Calculated properties

Task: estimate the HSE result for a substitutional Cr impurity at the Ga site in zinc-blende gallium antimonide (space group F-43m) (lowest formation energy configuration for each q) (remark: not checked against measurements).
Answer: algebraically smallest eigenvalue of Pij, the elastic dipole tensor, in the -1 charge state with EF at the valence-band edge (positive if the crystal expands) -1.9 eV, elastic dipole tensor, middle principal component, q = -1, EF at VBM, positive if the defect expands the lattice 2.9 eV and maximum eigenvalue of the elastic dipole tensor Pij for q = -1 and EF = E_VBM (positive = expansive) 2.9 eV

Q: What does r²SCAN give for C on Si's site next to Zr on Si's site in α-quartz SiO2 (space group P3221) (in its lowest form at each charge) (remark: not checked against measurements)?
A: The lowest principal value of the force dipole tensor at defect charge q = 0 (positive when it dilates the crystal) is -6.4 eV, the median of the three elastic dipole tensor eigenvalues for the defect with charge 0 (positive when the crystal tends to expand) is -1.8 eV and the highest principal component of the elastic dipole tensor, P_max (charge state 0, positive for expansion of the host) is 6.5 eV.